{"formula": "C3 Mn1 N3 Na1(01-12) surface", "sg": "R-3", "case": "outermost layer Na (out of NaC), subsurface N, C (out of NaC) and N, from the bulk band edges", "xc": "HSE06", "E_vac − E_CBM [eV]": 4.45}
{"formula": "Al2 F2 O8 P2 Sr1", "sg": "P2_12_12_1", "case": "neutral vacancy on the fluorine sublattice (V_F), under F-rich growth conditions, 4a site at x = 0.21, y = 0.26, z = 0.46", "xc": "r2SCAN", "formation energy [eV]": 7.01}
{"formula": "thallium bismuth disulfide (TlBiS2)", "sg": "R-3m", "case": "substitutional nitrogen on the sulfur site (N_S)", "xc": "r2SCAN+rVV10 with HSE06 band edges", "transition level ε(0/-1) measured from the VBM [eV]": 0.00, "transition level ε(0/-1) measured down from the CBM [eV]": 0.83}
{"formula": "gamma-lithium metaborate", "case": "substitutional beryllium on the boron site (Be_B)", "xc": "HSE06", "transition level ε(+1/-1) measured from the VBM [eV]": 1.18, "transition level ε(+1/-1) measured down from the CBM [eV]": 8.03}
{"formula": "Mg3 Se2 Te1", "sg": "Cc", "case": "tellurium self-interstitial (Te_i)", "xc": "DD-RSH-CAM", "transition level ε(+2/0) measured from the VBM [eV]": 1.43, "transition level ε(+2/0) measured down from the CBM [eV]": 2.61, "transition level ε(0/-2) measured from the VBM [eV]": 3.37, "transition level ε(0/-2) measured down from the CBM [eV]": 0.67}
{"formula": "Hf3 O8 Sr2", "sg": "C2/m", "case": "vacancy on the oxygen sublattice (V_O), lattice site 4i, frac. coords [0.4, 0, 0.54]", "xc": "r2SCAN with HSE06 band edges", "remark": "further charges may be stable", "no-phonon line energy for hole trapping by the defect in charge state +1 [eV]": 3.32, "reorganisation energy λ for hole capture by a centre of charge +1 [eV]": 1.18, "mean energy of the phonons coupled to hole capture by a centre of charge +1 [meV]": 45, "lower bound on the electron–phonon coupling strength (Huang–Rhys S) for hole capture at defect charge +1": 25.8, "classical barrier for nonradiative hole capture in charge state +1 [eV]": 0.97, "PL band maximum ħω_max for radiative capture of a VBM hole in charge state +1 [eV]": 2.14}
{"formula": "B1 Cu1 S1 Se1(20-1) surface", "sg": "Cc", "case": "outermost layer Se, subsurface B, from the bulk band edges", "xc": "r2SCAN", "E_vac − E_CBM [eV]": 3.31}
{"formula": "Co1 Ho2 In8(001) surface", "sg": "P4/mmm", "case": "outermost layer 2 In, subsurface HoIn and, on the other side, outermost layer HoIn, subsurface 2 In", "xc": "r2SCAN", "mean surface energy γ [J/m2]": 0.85, "directionally averaged mean tensile surface stress f [N/m]": 1.7}
{"formula": "Na2IrH7", "sg": "C2/c", "xc": "r2SCAN+rVV10", "energy per unit area required to peel a layer from the bulk [meV/Å²]": 9.5, "energy per atom required to isolate a layer from the bulk [meV/atom]": 22, "E_exf (unrelaxed layer) [meV/Å²]": 11.5, "interlayer binding energy for an energetically more favourable stacking [meV/Å²]": 31.7}
{"formula": "Ag2 Ge1 S4 Sn1", "sg": "Pmn2_1", "case": "substitutional fluorine on the sulfur site (F_S), Wyck. 4b, frac. coords. 0.2 0.19 0.59", "xc": "r2SCAN with HSE06 band edges", "remark": "further charges may be stable", "transition level ε(+1/-1) measured from the VBM [eV]": 1.27, "transition level ε(+1/-1) measured down from the CBM [eV]": 0.92}
{"formula": "Ag1 Cu7(010) surface", "sg": "Cmmm", "case": "outermost layer half a layer of CuAg, subsurface 2 Cu", "xc": "r2SCAN", "work function [eV]": 4.35}
{"formula": "EuCl2·2H2O", "sg": "C2/c", "xc": "r2SCAN+rVV10", "net magnetization [μB/atom]": 0.78}
{"formula": "15R-zinc monosulfide", "sg": "R3m", "case": "substitutional oxygen on the sulfur site (O_S), 3a site at x = 0, y = 0, z = 0.58, growth conditions giving the lowest defect formation energy", "xc": "r2SCAN with HSE06 band edges", "ΔEf(q = 0) with the Fermi energy at the VBM [eV]": 0.63, "ΔEf(q = -1) with the Fermi energy at the VBM [eV]": 4.25, "ΔEf(q = -2) with the Fermi energy at the VBM [eV]": 7.88}
{"formula": "O8 Pb1 Se2 Tl2", "sg": "R-3m", "case": "vacancy on the oxygen sublattice (V_O)", "xc": "DD-RSH-CAM", "remark": "further charges may be stable; The perfect crystal gains by a distortion that a defect or a carrier set off in another calculation, so it is probably unstable at 0 K, and these numbers are for the undistorted form", "transition level ε(+2/0) measured from the VBM [eV]": 1.54, "transition level ε(+2/0) measured down from the CBM [eV]": 4.49}
{"formula": "RhSb2", "sg": "P21/c", "case": "C on Sb's site, site 4e at 0.16 0.14 0.83", "xc": "HSE06", "transition level ε(+1/0) measured from the VBM [eV]": 0.12, "transition level ε(+1/0) measured down from the CBM [eV]": 0.00}
{"formula": "Ga2 La3 Pt4(010) surface", "sg": "C2/m", "case": "outermost layer Ga2 La3 Pt4, subsurface Ga2 La3 Pt4", "xc": "r2SCAN", "direction-averaged surface stress (tensile positive) [N/m]": 1.3}